Within r2SCAN, intermetallic MoNb2Al9 (space group Fmmm) is found to have an electron-phonon resistivity at 300 K of 75.7 μΩ cm.
Within r2SCAN, intermetallic Mg2LaAg (space group F-43m) is found to have an electron-phonon resistivity at 300 K of 45.9 μΩ cm.